Calculated properties

NaYBi6 (P4/mmm) (+0.75% uniaxial strain along [001]) was studied in DFT (LDA), where its mean atomic volume equals 28.5 Å³ per atom.

RuIrGeSi (#99) was studied in optB88-vdW, where its density of states within about 0.2 eV of the Fermi energy equals 0.534 states/eV per atom and its mean Fermi velocity ⟨v_F⟩ equals 4.451 10⁵ m/s.

Cs4Ni2O5 (#15) was studied in PBE+U, where its unit-cell edge length a equals 7.450 Å, its b lattice parameter equals 18.02 Å, its c equals 7.827 Å and its ∠(a, c) of the conventional cell equals 107.8 degrees.

Within CHGNet 0.3.0 (machine-learned potential), GaAlN2 (#156) (+3% [0001] uniaxial strain, lateral dimensions fixed) is found to have an energy relative to the unstrained structure of 9.386 meV/atom and a σ_uniaxial (tensile > 0) of 8.499 GPa.